lithium thiogallate [P-3m1], Br_{S}, site fraction 1/18 by PBE → substitution energy 0.22 eV
Cr3Ga [Pm-3n], Si substituting for Ga, 1 in 8 by PET-OMat-S (machine-learned potential) → substitution energy -1.54 eV
ordered Ge0.5Si0.5O2 [Cmmm], B_{Si}, site fraction 1/8 by PBE → substitution energy 4.99 eV
zinc blende mercury telluride, Cu_{Hg}, site fraction 1/16 by r2SCAN → substitution energy 0.36 eV